Simulation summary

cubic BAs [F-43m], Au migration by the interstitial mechanism, path: the lowest for long-range travel, charge +1 by HSE06 (remark: not checked against measurements) → lowest eigenvalue of the saddle-point elastic dipole tensor relative to the orientation-averaged ground state (positive for lattice expansion) -9.2 eV, intermediate principal value of the saddle-point elastic dipole tensor relative to the orientation-averaged ground state (positive = expansive) 8.8 eV, maximum eigenvalue of the elastic dipole difference P_saddle − ⟨Pgs⟩, with ⟨ ⟩ the average over orientations (positive = expansive) 13.4 eV